Calculated properties

Ti$_{2}$Ni(101) surface (I4/mcm) (13.2 Å thick film) was studied in HSEsol, where its calculated band gap equals 0.00 eV.